monoclinic Cu₆Sn₅ in No. 15 by DFT (PBEsol) => phonon energy at 50% accumulation of the 77 K electrical resistivity 11 meV
tetragonal YRu₄B₄ in No. 142 by DFT (PBEsol) => phonon energy at 50% accumulation of the 77 K electrical resistivity 16 meV
cubic Ba₂ZrNbO₆ in No. 225 by DFT (r2SCAN) => phonon energy at 50% accumulation of the 77 K electrical resistivity 12 meV
tetragonal NdIrSi₃ in No. 107 by DFT (r2SCAN) => phonon energy at 50% accumulation of the 77 K electrical resistivity 14 meV
CsCl-type LiAg by DFT (r2SCAN) => phonon energy at 50% accumulation of the 77 K electrical resistivity 6.6 meV
L12 TaRh₃ in No. 221 by PBEsol+SOC => phonon energy at 50% accumulation of the 77 K electrical resistivity 20 meV
rhombohedral CuGeAsTe in No. 160 by PBEsol+SOC => phonon energy at 50% accumulation of the 77 K electrical resistivity 8.4 meV
hexagonal LaRhSn in No. 189 by PBEsol+SOC => phonon energy at 50% accumulation of the 77 K electrical resistivity 11 meV
hexagonal Mg₄RhPtSi₂ in No. 187 by DFT (r2SCAN) => phonon energy at 50% accumulation of the 77 K electrical resistivity 14 meV
Pr2Ni2Sn in Immm by DFT (r2SCAN) => phonon energy at 50% accumulation of the 77 K electrical resistivity 8.9 meV
tetragonal Ru₂Al₃ in No. 139 by DFT (r2SCAN) => phonon energy at 50% accumulation of the 77 K electrical resistivity 18 meV
trigonal Hf₃C₂N in No. 164 by PBEsol+SOC => phonon energy at 50% accumulation of the 77 K electrical resistivity 18 meV